{"compound": "InGaZnO4 (amorphous, low density, 5.53 g/cm³)", "system": "Zn atom (bonded to 4 O; 2.43 Å from the defect) at interstitial H (charge -1; as a hydroxyl; nearest metals Ga at 2.2 Å, Zn at 2.4 Å, In at 2.7 Å, Ga at 2.8 Å and Zn at 2.9 Å)", "method": "HSE06 on r2SCAN geometries", "remark": "such values missed their lab check; a learned potential made the glass; metals trap two of the electrons, and in HSE06 such forms are almost never as stable as charge +1; includes a lasting rearrangement of the glass", "⁶⁷Zn C_Q [MHz]": 36.2}
{"compound": "Ru solute atom in the Σ9 (221)/[1-10] symmetric tilt GB of face-centred cubic Cu", "system": "1 solute atom per 0.77 nm²", "method": "r²SCAN", "remark": "only its sign was checked against measurements", "change in Griffith work of interfacial separation per solute atom (Rice-Wang, negative if embrittling), solute at the energetically preferred site on either fracture surface [eV]": 0.05, "change in the Griffith work of interfacial separation due to the solute (most stable site on either fracture surface) [J/m2]": 0.01}